Calculated properties

crystal & case & method & remark & result \\
\hline
splitting of the adsorbed acetylacetonate complex RhO(acac) into surface-bound Rh(acac) and O species on Rh(100) & acac: acetylacetonate & r2SCAN+rVV10//rev-vdW-DF2 & the same calculation in rev-vdW-DF2 missed its lab check & transition-state energy relative to the adsorbed reactant 0.54 eV \\
elementary step *Al(Me-amd)(CH₃) → *Al(Me-amd) + *CH₃ over Al/Ru-terminated RuAl(110) & Me-amd: N,N'-dimethylacetamidinate & optB88-vdW//rev-vdW-DF2 & the same calculation in rev-vdW-DF2 missed its lab check & transition-state energy relative to the adsorbed reactant 0.16 eV \\
reaction Al(N(CH₃)₂)2(EtCp)* → Al(N(CH₃)₂)(EtCp)* + N(CH₃)₂* on Al-terminated Ni₂Al₃(10-11) & - & rev-vdW-DF2 & this method missed its lab check; an adsorbate's ring lies on the surface, and has nearly left its metal; the barrier may be far too high, as the path may not begin at the reactant's lowest pose & transition-state energy relative to the adsorbed reactant 0.85 eV \\
reaction MoCp(CO)2(NO)* → MoCp(CO)2* + NO* on Mo(111) & - & rev-vdW-DF2 & this method missed its lab check; an adsorbate's ring lies on the surface, and has nearly left its metal; it probably has a faster way to split & transition-state energy relative to the adsorbed reactant 0.07 eV \\
CH₃CHCH₂* → CH₂CHCH₂* + H*, Al/Cu-terminated θ-CuAl₂(101) & - & RPBE//rev-vdW-DF2 & the reactant is unbound in this method, so this means little & transition-state energy relative to the adsorbed reactant 0.59 eV \\
reaction Ru(hfac)2(CO)2* → Ru(hfac)2(CO)* + CO* on Ru(0001) precovered with 23.9 B per nm² & 1.59 nm² cell, hfac: hexafluoroacetylacetonate & optB88-vdW//rev-vdW-DF2 & the same calculation in rev-vdW-DF2 missed its lab check on clean surfaces' barriers; the barrier may be too high, as the path starts above the reactants' lowest state; the search may have missed a lower arrangement of the layer & transition-state energy relative to the adsorbed reactant 1.41 eV; transition-state energy referenced to the vapour-phase reactant 0.04 eV; transition-state destabilisation relative to the clean surface, both energies referenced to the gas (positive = less stable) 3.14 eV \\
the reaction Ir(Me-amd)(CO)2* → Ir(CO)2* + Me-amd* on Ir(111) precovered with 23.0 B per nm² & 1.61 nm² cell, Me-amd: N,N'-dimethylacetamidinate & r2SCAN+rVV10//rev-vdW-DF2 & the same calculation in rev-vdW-DF2 missed its lab check on clean surfaces' barriers; the layer has a lower arrangement that the search missed; the barrier may be far too high, as the path may not begin at the reactant's lowest pose; the search may have missed a lower arrangement of the layer; DFT didn't follow the whole path & transition-state energy relative to the adsorbed reactant 1.18 eV; transition-state energy referenced to the vapour-phase reactant -2.18 eV \\
*Hf(NH₃)I → *Hf(NH₂)I + *H on the Hf/N-terminated HfN(100) facet & - & rev-vdW-DF2 & this method missed its lab check; the barrier may be too low, as DFT didn't follow the whole path & transition-state energy relative to the adsorbed reactant 0.40 eV \\
*SiClF₂ → *SiClF + *F on the Co/Si-terminated CoSi₂(110) facet & - & RPBE//rev-vdW-DF2 & - & transition-state energy relative to the adsorbed reactant 0.50 eV \\
the reaction Ni(iPr-dad)2* → Ni(CH3CH(CH3)NCHCHNC(CH3)CH3)(iPr-dad)* + H* on Al/Ni-terminated NiAl(110) precovered with 4.9 C2H5 per nm² & 1.64 nm² cell, iPr-dad: 1,4-diisopropyl-1,4-diazabutadiene & rev-vdW-DF2 & this method missed its lab check on clean surfaces' barriers; the barrier may be too high, as the path starts above the reactants' lowest state & transition-state energy relative to the adsorbed reactant 1.56 eV; transition-state energy referenced to the vapour-phase reactant 0.77 eV; transition-state destabilisation relative to the clean surface, both energies referenced to the gas (positive = less stable) 1.32 eV \\
reaction MoH2Cp2* → MoH2(cyclo[CCHCHCHCH])(Cp)* + H* on Mo/N-terminated β-Mo2N(001) & - & rev-vdW-DF2 & this method missed its lab check; an adsorbate's ring lies on the surface, and has nearly left its metal; it probably has a faster way to split & transition-state energy relative to the adsorbed reactant 0.48 eV \\
O-elimination step cyclo[C(CH₃)(O)CHCHCHCH]* → (MeCp)* + O* on a Pt(111) slab & - & r2SCAN+rVV10//rev-vdW-DF2 & the same calculation in rev-vdW-DF2 missed its lab check & transition-state energy relative to the adsorbed reactant 0.93 eV \\
the reaction SiN(C(CH3)(NCH(CH3)2))(CH(CH3)2)* → iPr-amd* + Si* on Ni/Si-terminated NiSi(010) (axes b < a < c) & iPr-amd: N,N'-diisopropylacetamidinate & r2SCAN+rVV10//rev-vdW-DF2 & the same calculation in rev-vdW-DF2 missed its lab check; the surface itself rearranges & transition-state energy relative to the adsorbed reactant 0.46 eV \\
dissociation of SiH₂I₂* into SiH₂I* and I* on the Si-terminated (112) surface of tetragonal WSi₂ precovered with 14.5 Si/nm² & cell cross-section 1.24 nm^2 & RPBE//rev-vdW-DF2 & the surface itself rearranges; the layer rearranges into a lower form than its reference; an adsorbed state may be short-lived; the barrier may be far too high, as the path may not begin at the reactant's lowest pose; the search may have missed a lower arrangement of the layer; the reactant is unbound in this method, so this means little & transition-state energy relative to the adsorbed reactant 0.28 eV \\
the reaction H2* → 2 H* on Si-terminated IrSi(011) (axes b < a < c) precovered with 8.9 Cl per nm² & 1.57 nm² cell & optB88-vdW//rev-vdW-DF2 & the same calculation in rev-vdW-DF2 missed its lab check on clean surfaces' barriers & transition-state energy relative to the adsorbed reactant 0.14 eV; reverse reaction barrier with respect to separately adsorbed products 1.00 eV; transition-state energy referenced to the vapour-phase reactant 0.14 eV \\
reaction AlH(N(CH3)3)* → Al(N(CH3)3)* + H* on Al-terminated D023-ZrAl3(110) & - & optB88-vdW//rev-vdW-DF2 & the same calculation in rev-vdW-DF2 missed its lab check & transition-state energy relative to the adsorbed reactant 0.36 eV \\